Calculated properties

According to TASK on r2SCAN geometries, Ge-site P-doped Si₃Ge (P-4m2, P/(P+Ge) = 2.08%, N_P = 2.5×10²⁰ cm⁻³) (ordered alloy, periodic array of neutral dopants, at the undoped r2SCAN lattice, no spin-orbit coupling) (remark: not checked against measurements; the sampled k-points may miss some valleys) has a Fermi energy measured from the bottom of the conduction band in the dopant-free host with as many added electrons and a uniform neutralizing background of 0.299 eV.